DFT results

We ran r2SCAN meta-GGA on Hf₃ZrNb₂Al₂(001) surface in Pmmm, No. 47 and found that its surface energy is 2.0 J/m².
We ran Boltzmann equation in the hybrid HSE06 on Al₄Rh₂O₉ in P3̄c1, No. 165 (temperature: 300) and found that its mean lattice thermal conductivity at 300 K by the Boltzmann equation in HSE06 is 26.40 W/(m K), its lattice thermal conductivity in its worst direction at 300 K by the Boltzmann equation in HSE06 is 25.50 W/(m K), its ratio of the best direction's lattice thermal conductivity to the worst's at 300 K by the Boltzmann equation in HSE06 is 1.05, its mean width of the phonons, as a share of their frequency, at 300 K by the Boltzmann equation in HSE06 is 0.66 % and its share of the lattice thermal conductivity that is tunnelling between modes at 300 K by the Boltzmann equation in HSE06 is 1.97 %.
We ran r2SCAN+rVV10 on Ba₂PbBi₂ in Immm, No. 71 and found that its formation energy is -0.9 eV per atom.
We ran r2SCAN meta-GGA on Tb₃Cu₃Sb₄ in I4̄3d, No. 220 and found that its formation energy is -0.9 eV per atom.
When Ir₃ZnGa₄(112) surface in P4̄n2, No. 118 is calculated with r2SCAN meta-GGA, the surface energy is 1.6 J/m².
When Hg₄ZnAs₂Br₄ in I4̄, No. 82 is calculated with r2SCAN+rVV10, the shear modulus is 2 GPa and the Young's modulus is 7 GPa.
We ran r2SCAN+rVV10 on orthorhombic Bi₄Ti₃O₁₂ in Aea2, No. 41 and found that its formation energy is -2.4 eV per atom.
When Cs₂LiCu₅Se₆ in P4̄m2, No. 115 is calculated with r2SCAN, from the optical spectrum, the plasma energy of the free electrons is 2.73 eV.